Stillinger-Weber (force field) run on Cd2 Hg1 Se3 in Cc, (001)-plane biaxial strain: -0.75% finished: lowest optical phonon at the zone centre (negative if imaginary) = 60.41 cm⁻¹
PET-OMat-S (machine-learned potential) run on As2 Sn1 Zn1 in P-4m2 finished: energy relative to the I-42d structure = -2.05 meV/atom
PET-OMat-S (machine-learned potential) run on Ca4 H1 I1 N2 in R-3m finished: energy of formation = -1.02 eV/atom
r²SCAN+D3(BJ) run on Cl4 Na1 O1 V1 in C2 finished: energy of formation = -1.78 eV/atom
HSE06+D3(BJ) run on Ge2 S1 Se3 in Cm finished: calculated band gap = 1.93 eV
HSE run on Mg2 N4 Ta1 V1 in P2/m (remark: doubtful: it includes the strain energy of another functional's geometry) finished: energy of formation = -1.21 eV/atom
r²SCAN run on Cd4 Se7 Zn3 in R3m finished: lowest optical phonon at the zone centre (negative if imaginary) = 20.86 cm⁻¹, mean lattice thermal conductivity at 300 K = 4.208 W/(m K), lattice thermal conductivity across the c axis at 300 K = 4.465 W/(m K), lattice thermal conductivity along the c axis at 300 K = 3.693 W/(m K), mean lattice thermal conductivity at 300 K with a single isotope of each element = 4.290 W/(m K)
HSE run on HgCd3S2Se2 in Pmm2 finished: calculated band gap = 1.22 eV
r²SCAN run on Hg5 S2 Se1 Te2 in I-4m2 finished: volume = 30.3 Å³/atom
r²SCAN run on In1 N4 Sc2 Y1 in R-3m finished: mean electron mass = 0.42 m_e
GGA-PBEsol run on Cu1 Ge1 Pt2 in Cmmm (remark: without LO-TO splitting) finished: top optical phonon = 218 cm-1
EAM (force field) run on Cu3 Mo2 Ni1 Ti6 in I4mm finished: shear modulus (Hill average) = 53.73 GPa, Young's modulus (Hill average) = 141.6 GPa, highest zone-centre vibration of the computed cell = 283.2 cm⁻¹, Poisson's ratio (Hill average) = 0.318, longitudinal speed of sound in a polycrystal = 5.527 km/s, transverse speed of sound in a polycrystal = 2.858 km/s
r²SCAN run on C1 Ga1 N1 Si1 in P3m1, constrained to the AlSiCN lattice finished: mean distance to the nearest neighbour = 1.831 Å, mean distance from the Ga site to its 4 nearest neighbours = 1.940 Å
GGA-PBEsol run on As1 Fe1 Ga2 S3 in Cm, constrained to the Ga2AlAsS3 lattice finished: density of states within about 0.2 eV of the Fermi level = 0.627 states/eV per atom, spin polarisation near the Fermi level = -26.46 %, largest spin moment on one atom = 2.928 μB
r²SCAN run on Cu1 F6 Te1 in Fm-3m finished: volume = 16.8 Å³/atom
WC run on C1 N3 Nb2 V2 in P4mm, constrained to the Ti2Nb2CN3 lattice finished: density of states within about 0.2 eV of the Fermi level = 0.757 states/eV per atom